compound; symmetry; system; method; calculated band gap [eV]
hexagonal NiPTa; No. 194; -; PBEsol; 0.00
monoclinic O6Sr2TiZr; No. 6; -; r²SCANh; 5.13
monoclinic AlBrS; No. 12; -; LDA; 3.04
trigonal Ir2MgSn2; No. 164; -; HISS+SOC; 0.00
RbBa2TaO5; Immm; on the lattice of RbSr2TaO5; mBEEF; 3.92
Rh2PdAuNi4Ge4; I4mm; +1.6% biaxial strain in the (001) plane, other dimensions held; HSEsol; 0.00
tetragonal AsBSi2; No. 122; under 3 GPa; HSE06; 0.57
orthorhombic GeSiTi; No. 65; -; HSE06; 0.00
CaAuSb; P63mc; -1.2% uniaxial strain along [1-100]; sX-LDA; 0.00
NaLuSb2O6; R3; -; HSE06; 3.22
rhombohedral AlO3Ti; No. 148; biaxially strained by -0.5% in the (0001) plane; PBEsol; 0.00
NaMgAsO4; I-4; at 20 GPa; HSE06; 6.33